LiLaGe$_2$ (Pnma), Al substituting for Ge (Al$_{Ge}$) (4-fold site), 1 in 16 by DFT-PBEsol => substitution energy E$_{sub}$ 0.74 eV
Hf$_5$Fe$_2$Au (I4/mcm), Zr substituting for Hf (Zr$_{Hf}$) (14-fold site), 1 in 20 by DFT (r2SCAN) => substitution energy E$_{sub}$ 0.13 eV
Pb$_2$SeTe (Pm), Sb substituting for Te (Sb$_{Te}$) (site 2 of 3), 1 in 6 by BEEF-vdW (remark: doubtful: it includes the strain energy of another functional's geometry) => substitution energy E$_{sub}$ 1.38 eV
4H-Ag, Sb on a lattice site (Sb$_{Ag}$) (site 1 of 2), 1 in 36 by DFT-PBEsol (remark: doubtful) => substitution energy E$_{sub}$ -0.11 eV
La$_2$YScO$_6$ (R3), Ba substituting for La (Ba$_{La}$) (site 2 of 2), 1 in 6 by hybrid DFT (HSE06) => substitution energy E$_{sub}$ 5.05 eV
double perovskite Ba$_2$YSbO$_6$ (Fm-3m), Ti substituting for Y (Ti$_{Y}$), 1 in 4 by DFT-PBEsol => substitution energy E$_{sub}$ 2.64 eV
Ga$_5$AlN$_2$As$_4$ (Cm), S substituting for N (S$_{N}$) (site 1 of 2), 1 in 6 by N12 (remark: doubtful: it includes the strain energy of another functional's geometry) => substitution energy E$_{sub}$ -0.98 eV
MgSnSi2O7 (C2), Al substituting for Si, 1 in 6 by DFT-PBEsol => substitution energy E$_{sub}$ 2.43 eV
NiSe (R-3m), Sb substituting for Ni, 1 in 14 by PET-OMat-S (machine-learned potential) (remark: doubtful: it includes the strain energy of another functional's geometry) => substitution energy E$_{sub}$ 1.11 eV
Nb$_3$Au (Pm-3n), Lu substituting for Nb (Lu$_{Nb}$), 1 in 24 by PET-MAD-S 1.6 (machine-learned potential) => substitution energy E$_{sub}$ -0.24 eV
InGaPSb (I2$_1$2$_1$2$_1$), S substituting for P (S$_{P}$), 1 in 8 by DFT-PBEsol (remark: doubtful) => substitution energy E$_{sub}$ -0.01 eV
Ti$_2$InN MAX phase, Pd substituting for In (Pd$_{In}$), 1 in 8 by DFT-PBEsol => substitution energy E$_{sub}$ -0.41 eV
CdAl$_2$S$_3$Se (P1), P substituting for Se (P$_{Se}$), 1 in 5 by SevenNet-0 (machine-learned potential) => substitution energy E$_{sub}$ 1.42 eV
NbTe$_4$ (C2/c), Bi substituting for Nb (Bi$_{Nb}$), 1 in 6 by N12 (remark: doubtful: it includes the strain energy of another functional's geometry) => substitution energy E$_{sub}$ 2.48 eV
Ti$_3$AlC (Pm-3m), Ge substituting for Ti (Ge$_{Ti}$), 1 in 24 by DFT (r2SCAN) => substitution energy E$_{sub}$ 3.13 eV
HfTi3C2N2 (P4/mmm), Ru substituting for Ti (next to 4 C and 2 N), 1 in 12 by DFT-PBEsol => substitution energy E$_{sub}$ 3.96 eV
RbCo$_2$Se$_2$ (I4/mmm), Te substituting for Se (Te$_{Se}$), 1 in 10 by DFT-PBEsol => substitution energy E$_{sub}$ 0.62 eV
HfNi$_2$Si$_2$ (I4/mmm), Zn substituting for Si (Zn$_{Si}$), 1 in 10 by PET-MAD-S 1.6 (machine-learned potential) => substitution energy E$_{sub}$ 1.37 eV
CaCu2O3 (Pmmn), Au substituting for Cu, 1 in 16 by DFT (r2SCAN) => substitution energy E$_{sub}$ 1.51 eV
MgCd5S2Te4 (P3m1), Sb substituting for Te (site 3 of 4), 1 in 12 by DFT-PBEsol => substitution energy E$_{sub}$ 1.48 eV
FePd6In (P4/mmm), Mn substituting for Fe, 1 in 4 by PET-OMat-S (machine-learned potential) => substitution energy E$_{sub}$ -0.57 eV
Sc$_2$TiSnN (P4/mmm), P substituting for N (P$_{N}$), 1 in 6 by SevenNet-l3i5 (machine-learned potential) => substitution energy E$_{sub}$ 2.10 eV
Na$_3$B$_{20}$ (P2/m), C substituting for B (C$_{B}$) (site 2 of 6), 1 in 40 by DFT (LDA) (remark: doubtful: it includes the strain energy of another functional's geometry) => substitution energy E$_{sub}$ -0.79 eV
CaZn (P6$_3$/mmc), Mg substituting for Zn (Mg$_{Zn}$) (site 2 of 2), 1 in 16 by DFT (LDA) (remark: doubtful: it includes the strain energy of another functional's geometry) => substitution energy E$_{sub}$ 0.75 eV